HfNa2Cl2Br4 (C2/m, No. 12) was studied in LDA, where its volume equals 26.4 Å³/atom.
Within MACE-MPA-0 (machine-learned potential), ordered Co4Sn0.5Ge0.5 (C2/m, No. 12) is found to have a volume of 13.5 Å³/atom.
BaZn2GeSn (I4mm, No. 107) was studied in r2SCAN+SOC, where its volume equals 23.8 Å³/atom.
Within HSE06+D3(BJ), Ga2In2SSe3 (Pm, No. 6) (ε_biax = -2% in the (001) plane) is found to have a volume of 24.3 Å³/atom.
In6Sb3Te2Se (C2/m) was studied in r²SCAN, where its volume equals 28.2 Å³/atom.
Al8NP7 (P-4m2, No. 115) was studied in AM05, where its volume equals 19.1 Å³/atom.
Within HSE03, Mg3La2Cu (Pmm2) is found to have a volume of 26.6 Å³/atom.
Within BLYP, Sc2HfIr2 (P-3m1) (+2.25% uniaxial strain along [11-20]) is found to have a volume of 20.7 Å³/atom.
CsHF (C2/m, No. 12) was studied in r²SCAN, where its volume equals 23.6 Å³/atom.
ruthenium monosilicide (P4/nmm, No. 129) was studied in r²SCAN, where its volume equals 13.2 Å³/atom.
Within PBEsol, Cs6OTe2 (P-3m1, No. 164) is found to have a volume of 40.9 Å³/atom.
SnRhCa (P4/nmm, No. 129) was studied in r2SCAN+D3(BJ)-ATM, where its volume equals 22.9 Å³/atom.